Simulation summary

Calculations on one Ne atom in amorphous Sc2O3 (at one cell's lowest site, centred 2.08 Å from the nearest atom of the undisturbed glass, closest contact Ne to O 2.56 Å) with rev-vdW-DF2 on r2SCAN+rVV10 geometries (remark: not checked against measurements; a learned potential made the glass; bonds of the glass change) yield a ΔE_sol (free gas → dissolved state, negative if exothermic) of 0.44 eV.
Calculations on N in-diffusion at Al/Ru-terminated RuAl(110) (the most weakly bound atom of an adsorbed layer of 5.3 N atoms/nm² (4 per cell), with the others left on the surface, from its most stable site on the surface to that up to 2.15 Å deep) with rev-vdW-DF2 + harmonic transition-state theory (remark: not checked against measurements) yield a log₁₀ k (T = 200 °C, k in s⁻¹) of -0.7, a log₁₀ k (T = 300 °C, k in s⁻¹) of 1.7 and a log₁₀ k (T = 400 °C, k in s⁻¹) of 3.4.
With transition-state theory on r2SCAN+rVV10, we obtain for a single Ni adatom at a close-packed step of Pt(100) (remark: this method missed its lab check on barriers) a per-path rate constant for hopping along the foot of the step at 25 °C of 42 s⁻¹, a per-path rate constant for hopping along the foot of the step at 100 °C of 7100 s⁻¹, a per-path rate constant for hopping along the foot of the step at 250 °C of 2.4e+06 s⁻¹ and a per-path rate constant for hopping along the foot of the step at 400 °C of 6.2e+07 s⁻¹.
Calculations on an O atom (bonded to 2 In and 2 Ga; 3.96 Å from the defect) at an O vacancy holding two H (charge 0; as two H on metals; the missing O was bonded to 3 In and 1 Ga; nearest metals Ga at 2.1 Å, In at 2.2 Å, In at 2.2 Å, In at 2.3 Å and In at 3.6 Å) in amorphous In-Ga-O with In:Ga = 3:1 with LAK on r2SCAN geometries (remark: such values missed their lab check; a learned potential made the glass) yield a ¹⁷O QCC (C_Q) of 0.91 MHz.